Simulation summary

- Sn₂GeSi₂ (#12): PBEsol (remark: doubtful) DOS near EF (about ±0.4 eV) 0.181 states/eV per atom
- Ni₃Sb (#223): WC DOS near EF (about ±0.4 eV) 1.232 states/eV per atom
- HfPt4Se9Te (P3m1), neutral Se vacancy (site 6 of 9), 45-atom cell: HSE06+D3(BJ) DOS near EF (about ±0.4 eV) 0.172 states/eV per atom
- Ta3B2 (P4/mbm), S substituting for B, 1 in 12: LDA DOS near EF (about ±0.4 eV) 0.253 states/eV per atom
- Ti₂Mo₂C₃ (#2): HSE06 DOS near EF (about ±0.4 eV) 0.350 states/eV per atom
- La2Au3Cu (Pmm2), neutral Cu vacancy, 24-atom cell: HSE06 DOS near EF (about ±0.4 eV) 0.575 states/eV per atom
- RuCo₅Al₆ (#12), Ir incorporated on the Co sublattice (Ir_Co) (site 1 of 3), on 1 of 15 sublattice sites: BEEF-vdW DOS near EF (about ±0.4 eV) 0.329 states/eV per atom
- Sr2Ag3Zn (Fmmm), Na substituting for Sr (next to 8 Ag and 4 Zn), 1 in 12: HSE06 DOS near EF (about ±0.4 eV) 0.419 states/eV per atom
- Nb₆Mo₅Al (#12), Sc incorporated on the Nb sublattice (Sc_Nb) (next to 2 Al, 6 Mo and 6 Nb), on 1 of 12 sublattice sites: r²SCAN DOS near EF (about ±0.4 eV) 0.686 states/eV per atom
- Sr₅As₃ (#193): BEEF-vdW DOS near EF (about ±0.4 eV) 0.260 states/eV per atom
- HfPt₃Pd₄ (#12), Ta incorporated on the Hf sublattice (Ta_Hf), on 1 of 4 sublattice sites: HSE12 DOS near EF (about ±0.4 eV) 0.413 states/eV per atom
- HfSeTe (Cm), I substituting for Te (site 4 of 5), 1 in 10: r2SCAN+D3(BJ) DOS near EF (about ±0.4 eV) 0.249 states/eV per atom
- Ag₂P₂O₇ (#12), neutral O vacancy defect (Vac_O) (site 2 of 3), periodic cell with 33 atoms: PBEsol DOS near EF (about ±0.4 eV) 0.307 states/eV per atom
- Ba₂ScPbO₆ (#225): vdW-DF2 (remark: doubtful: the average over energy may be far from the value at the Fermi level itself, and can even change the other way) DOS near EF (about ±0.4 eV) 0.775 states/eV per atom
- V₆AlGe (#200): r²SCAN DOS near EF (about ±0.4 eV) 1.193 states/eV per atom, spin polarization near the Fermi level -16.76 %, largest single-site spin moment (m_max) 0.312 μ_B
- Ga2Al3 (R-3m), neutral Al vacancy (next to 9 Al and 3 Ga), 65-atom cell: PBEsol DOS near EF (about ±0.4 eV) 0.381 states/eV per atom
- Ca2Ir4InGe3 (C222), Cu substituting for Ge (5-fold site), 1 in 9: HSE06 (remark: doubtful: the cells may differ in a second way, such as a distortion that only some of them made, so their differences needn't come from the stated change) DOS near EF (about ±0.4 eV) 0.298 states/eV per atom
- W₃Ag (#221), Nb incorporated on the W sublattice (Nb_W), on 1 of 24 sublattice sites: HSE06 DOS near EF (about ±0.4 eV) 0.462 states/eV per atom
- Ba₄MgAg₂ (#194), neutral Ba vacancy defect (Vac_Ba) (6-fold site), periodic cell with 42 atoms: PBEsol DOS near EF (about ±0.4 eV) 0.997 states/eV per atom
- Pd6ZnIn5 (C2/m): r²SCAN DOS near EF (about ±0.4 eV) 0.321 states/eV per atom
- Ta₂W₃TiC₆ (#99), Sn incorporated on the Ta sublattice (Sn_Ta) (site 2 of 2), on 1 of 8 sublattice sites: r²SCAN DOS near EF (about ±0.4 eV) 0.360 states/eV per atom
- Pt₈In₂P (#65), Ge incorporated on the In sublattice (Ge_In), on 1 of 6 sublattice sites: r²SCAN DOS near EF (about ±0.4 eV) 0.385 states/eV per atom
- Na₃VBr₆ (#5), neutral Br vacancy defect (Va_Br) (site 2 of 3), periodic cell with 30 atoms: PBEsol DOS near EF (about ±0.4 eV) 0.420 states/eV per atom, spin polarization near the Fermi level 100 %, cell spin magnetic moment 7 μ_B, largest single-site spin moment (m_max) 2.134 μ_B
- Nb4B2SnAs (P-6m2), V substituting for Nb (site 1 of 2), 1 in 16: r²SCAN DOS near EF (about ±0.4 eV) 0.349 states/eV per atom
- orthorhombic SrNbO₃: HISS DOS near EF (about ±0.4 eV) 0.238 states/eV per atom
- Nb2Fe (I4/mcm): PBEsol DOS near EF (about ±0.4 eV) 1.175 states/eV per atom
- Zr₃GaN₂ (#194), Zn incorporated on the Ga sublattice (Zn_Ga), on 1 of 6 sublattice sites: vdW-DF3-opt2 DOS near EF (about ±0.4 eV) 0.479 states/eV per atom
- Nb₄AlC₃ (#194), P incorporated on the C sublattice (P_C) (site 1 of 2), P doping level: 16.7%: optB88-vdW DOS near EF (about ±0.4 eV) 0.423 states/eV per atom
- Sc₂NiGa (#123), neutral Ni-on-Ga antisite defect (Ni_Ga), periodic cell with 32 atoms: PBEsol DOS near EF (about ±0.4 eV) 0.661 states/eV per atom
- MgSc2Ge2 (P4/mbm): r²SCAN DOS near EF (about ±0.4 eV) 0.324 states/eV per atom
- Ba₂AlTe₄ (#11), neutral Ba vacancy defect (Vac_Ba) (9-fold site), periodic cell with 28 atoms: r²SCAN (remark: doubtful) DOS near EF (about ±0.4 eV) 0.036 states/eV per atom
- Y₂RuNi₃P₄ (#115): r2SCAN+rVV10 DOS near EF (about ±0.4 eV) 0.425 states/eV per atom